compound	system	method	result
gaseous HfC14H28O5, the monomer of Hf2(acac)2(OiPr)6	from the crystal with space group P-1, 1 formula unit per primitive cell, hypothetical packing copied from the Zr analogue	rev-vdW-DF2	total dipole moment μ$_{tot}$ 2.81 D; lowest harmonic vibrational frequency 7 cm⁻¹
gaseous Hf(N(CH3)2)3(SiCl3)	-	ωB97X-D3(BJ)	μ$_{tot}$ 5.98 D